trigonal Cd2MgRb3Cl9 (space group P-3m1, trigonal) by r²SCAN + SOC → valence-band spin splitting Δv 0.00 meV, VB spin-splitting coefficient α 0.00 eV Å, conduction-band spin splitting 0.00 meV, conduction-band spin-splitting coefficient α 0.00 eV Å
trigonal HfAgNaCl6 (space group P-31c, trigonal) by r²SCAN + SOC → valence-band spin splitting Δv 0.00 meV, VB spin-splitting coefficient α 0.00 eV Å, conduction-band spin splitting 0.00 meV, conduction-band spin-splitting coefficient α 0.00 eV Å
triclinic C16H12N2O4PbS (space group P-1, triclinic) by r²SCAN + SOC → valence-band spin splitting Δv 0.00 meV, VB spin-splitting coefficient α 0.00 eV Å, conduction-band spin splitting 0.00 meV, conduction-band spin-splitting coefficient α 0.00 eV Å
TlGa2I3 (space group I4/mmm) by r²SCAN + SOC → valence-band spin splitting Δv 0.00 meV, VB spin-splitting coefficient α 0.00 eV Å, conduction-band spin splitting 0.00 meV, conduction-band spin-splitting coefficient α 0.00 eV Å